Computed values

Ba2Zr3O8 in C2/m, neutral O vacancy (site 1 of 3), 26-atom cell, from the pure elements by MS-B86bl (remark: doubtful: it includes the strain energy of another functional's geometry) → defect formation energy 6.24 eV
trigonal CsTiO6I in P312, Ar_i^{×}, 27-atom simulation cell, with respect to the elemental phases by PBEsol → defect formation energy 0.78 eV
orthorhombic Cd6SSe2Te3 in Pmm2, Te_Se^{×}, 24-atom simulation cell, with respect to the elemental phases by r2SCAN → defect formation energy 0.39 eV
HfZr2Ni4Bi4 in Fmm2, neutral Bi vacancy (8-fold site), 33-atom cell, from the pure elements by HSE06 (remark: doubtful: it includes the strain energy of another functional's geometry) → defect formation energy 4.80 eV
monoclinic ordered W0.5Mo0.5S1.25Te0.75 in Pm, V_Te^{×} (site 2 of 3), 24-atom simulation cell, with respect to the elemental phases by r2SCAN (remark: doubtful: it includes the strain energy of another functional's geometry) → defect formation energy 2.37 eV
monoclinic Nb2MoCrN4 (niobium molybdenum chromium nitride) in C2/m, Cr_Nb^{×}, 32-atom simulation cell, with respect to the elemental phases by PET-OMat-S (machine-learned potential) → defect formation energy 1.44 eV
tetragonal Ti-Mo-Co compound Ti3Mo2Co in P4/mmm, V_Mo^{×}, 24-atom simulation cell, with respect to the elemental phases by PBEsol → defect formation energy 1.90 eV
In2Te in P-3m1, neutral In interstitial, 54-atom cell, In-rich by OFR2 (remark: doubtful: it includes the strain energy of another functional's geometry) → defect formation energy 0.82 eV
K3AlO3 in C2/m, neutral O vacancy (3-fold site), 28-atom cell, from the pure elements by HSE06 (remark: doubtful: it includes the strain energy of another functional's geometry) → defect formation energy 6.13 eV
tetragonal RbLiZnSe2 (rubidium lithium zinc selenide) in I-4m2, Zn_Li^{×}, 25-atom simulation cell, with respect to the elemental phases by PBEsol+D3(BJ) (remark: doubtful: it includes the strain energy of another functional's geometry) → defect formation energy 3.08 eV
orthorhombic FeCl4 (iron chloride) in Cmmm, Fe_i^{×}, supercell size: 30 atoms, chemical potential limit: Cl-rich by r2SCAN (remark: doubtful: it includes the strain energy of another functional's geometry) → defect formation energy -1.56 eV
tetragonal Y2Ni4CuP3 (yttrium nickel copper phosphide) in P-4m2, Y_Cu^{×}, 40-atom simulation cell, with respect to the elemental phases by r2SCAN → defect formation energy 1.32 eV
Cs4Sb2O5 in Cm, neutral Sb vacancy (site 2 of 2), 44-atom cell, from the pure elements by HSE06 (remark: doubtful: it includes the strain energy of another functional's geometry) → defect formation energy 6.96 eV
Sr2Pt3PdSi4 in P-4m2, neutral Pd-on-Si antisite (site 1 of 3), 30-atom cell, from the pure elements by PET-OMat-S (machine-learned potential) → defect formation energy 0.65 eV
Sc3HfCu2 in P4/mmm, neutral Sc-on-Hf antisite, 24-atom cell, from the pure elements by PBEsol → defect formation energy 0.06 eV
monoclinic Pd-Au-Sn compound PdAu2Sn2 in C2/c, Pd_i^{×}, 30-atom simulation cell, with respect to the elemental phases by PBEsol → defect formation energy 0.35 eV
tetragonal W-Pt-In compound WPt6In in P4/mmm, Pt_W^{×}, 32-atom simulation cell, with respect to the elemental phases by r2SCAN → defect formation energy 0.00 eV
tetragonal Y2Sn3Sb (yttrium tin antimonide) in I41/amd, V_Y^{×}, 24-atom simulation cell, with respect to the elemental phases by LDA (remark: doubtful: it includes the strain energy of another functional's geometry) → defect formation energy 3.82 eV
rhombohedral SrBi2SnO6 (strontium bismuth tin oxide) in R3, V_Bi^{×} (site 1 of 2), 30-atom simulation cell, with respect to the elemental phases by MACE-MPA-0+D3(BJ) (machine-learned potential) → defect formation energy 4.23 eV
trigonal Mg3Y3CuZnGa in P3, Y_i^{×}, 27-atom simulation cell, with respect to the elemental phases by OFR2 (remark: doubtful: it includes the strain energy of another functional's geometry) → defect formation energy 2.95 eV
cubic V-Mo compound V2Mo in Fd-3m, v_Mo^{×}, supercell size: 24 atoms, chemical potential limit: Mo-rich by rSCAN (remark: doubtful: it includes the strain energy of another functional's geometry) → defect formation energy 5.41 eV
rhombohedral Y2LuAlO6 (yttrium lutetium aluminum oxide) in R-3, V_Y^{×}, 30-atom simulation cell, with respect to the elemental phases by r2SCAN → defect formation energy 12.78 eV
HfTa2Nb5N8 in P1, neutral N vacancy (site 2 of 8), 32-atom cell, from the pure elements by HSE06 (remark: doubtful: it includes the strain energy of another functional's geometry) → defect formation energy 2.82 eV
tetragonal Ba-Sr-Pd compound Ba2Sr2Pd in P4/mmm, H_i^{×}, 30-atom simulation cell, with respect to the elemental phases by PBEsol → defect formation energy -0.62 eV
SnGe2Si2 in Imm2, neutral Sn vacancy (site 2 of 2), 30-atom cell, from the pure elements by HSE06 (remark: doubtful: it includes the strain energy of another functional's geometry) → defect formation energy 3.12 eV
orthorhombic La-Pt-Au compound La4Pt3Au in Pmm2, Au_i^{×}, 32-atom simulation cell, with respect to the elemental phases by PET-OMat-S (machine-learned potential) → defect formation energy 0.88 eV
monoclinic ordered In0.125Al0.875P0.5As0.5 in Pm, As_Al^{×} (site 7 of 7), 32-atom simulation cell, with respect to the elemental phases by SevenNet-l3i5 (machine-learned potential) → defect formation energy 1.49 eV
trigonal Zr6GeSb2 in P31m, Zr_Sb^{×}, 27-atom simulation cell, with respect to the elemental phases by rev-vdW-DF2 (remark: doubtful: it includes the strain energy of another functional's geometry) → defect formation energy 3.52 eV
Sr4RuFeO8 in Cmmm, neutral O vacancy (next to 1 Ru), 28-atom cell, from the pure elements by LDA (remark: doubtful: it includes the strain energy of another functional's geometry) → defect formation energy 4.96 eV
Al4PAsSb2 in R3m, neutral Sb vacancy (site 1 of 2), 32-atom cell, from the pure elements by r2SCAN (remark: doubtful) → defect formation energy 3.46 eV
tetragonal ZrRhCuSi2 (zirconium rhodium copper silicide) in I-4m2, Zr_Rh^{×}, 25-atom simulation cell, with respect to the elemental phases by PBEsol → defect formation energy 2.29 eV
cubic Ti-Mn-Al compound TiMn2Al in Fm-3m, Mn_Ti^{×}, 32-atom simulation cell, with respect to the elemental phases by N12 (remark: doubtful: it includes the strain energy of another functional's geometry) → defect formation energy 1.25 eV